DFT results

Zn3Al2S6 (space group #146) / r²SCAN / averaged LO-phonon energy ELO 42 meV
Bi3O3(AsO4) (space group #160) / r²SCAN / largest linear electro-optic coefficient 11.2 pm/V / maximum electro-optic figure of merit n³r 133 pm/V / highest n³r normalized by the relative permittivity in the field direction 4.98 pm/V
Sr4Al6O12(SO4) (space group I-43m) / r²SCAN (remark: has imaginary modes) / high-frequency dielectric constant ε∞ 2.45 / index of refraction (n) 1.56 / birefringence magnitude 0.000 / sub-gap reflectivity R 0.048 / electronic polarizability volume 33.3 Å³ per formula unit / highest longitudinal-optic (LO) polar mode frequency 1155 cm-1
triclinic CaSi2O5 / r²SCAN / root-mean-square displacement of oxygen atoms along a at 298 K 0.076 angstrom / O rms displacement from equilibrium along b, ⟨u_b²⟩^(1/2), at 298 K 0.068 angstrom / u_rms,∥c(O, 298 K) 0.072 angstrom
aluminium niobate (space group #60), hole carriers / HSE06 + SOC / maximum PF/τ at 300 K 13 ×10¹⁰ W/(m K² s) / maximum PF/τ at 600 K 29 ×10¹⁰ W/(m K² s) / maximum PF/τ at 900 K 39 ×10¹⁰ W/(m K² s)
MgZn2TeO6 (space group #15) / r²SCAN / root-mean-square displacement of magnesium atoms along a at 298 K 0.090 angstrom / Mg rms displacement from equilibrium along b, ⟨u_b²⟩^(1/2), at 298 K 0.074 angstrom / u_rms,∥c(Mg, 298 K) 0.092 angstrom / root-mean-square displacement of zinc atoms along a at 298 K 0.085 angstrom / Zn rms displacement from equilibrium along b, ⟨u_b²⟩^(1/2), at 298 K 0.089 angstrom / u_rms,∥c(Zn, 298 K) 0.107 angstrom
Mg2SnVO6 (space group P1) / r2SCAN+U and HSE06 (remark: signs depend on the cell's orientation) / piezo coefficient d21 -3.0 pC/N / piezo coefficient d22 1.8 pC/N / piezo coefficient d23 -0.5 pC/N / piezo coefficient d24 4.4 pC/N / piezo coefficient d25 -3.7 pC/N / piezo coefficient d26 6.1 pC/N
neodymium oxytelluride (space group #139) / r²SCAN / square root of the per-axis mean-square displacement (MSD) of Nd at 298 K 0.075 angstrom / square root of the per-axis mean-square displacement (MSD) of O at 298 K 0.082 angstrom / square root of the per-axis mean-square displacement (MSD) of Te at 298 K 0.104 angstrom